First-principles data

r2SCAN+rVV10 run on vacuum-separated HfO2 (111) slab containing 5 cation planes and constructed from the non-centrosymmetric orthorhombic structure (space group Pca2_1), polar axis: c, adsorbed HCl: 3 per face, cell area: 45 Å² (remark: not checked against measurements; includes the effect of the field from its faces' net charge) finished: surface excess energy per unit area relative to the parent crystal and gaseous HCl at 0 K, averaged over both sides = 0.119 J/m2
HSE06 on r2SCAN+rVV10 geometries run on vacuum-separated Hf0.5Zr0.5O2 (101) slab containing 8 cation planes and constructed from the non-centrosymmetric orthorhombic structure (space group Pca2_1), -3% in-plane biaxial strain, no adsorbates, polar axis along [001], Hf and Zr on alternating planes (remark: not checked against measurements; includes the effect of the field from its faces' net charge; it may have no barrier to the lower form; only metastable) finished: (E_slab − N·E_bulk)/(2A), with E_bulk at the same strain as the slab = 1.842 J/m2, energy above the unstrained bulk P21/c phase = 642.5 meV per cation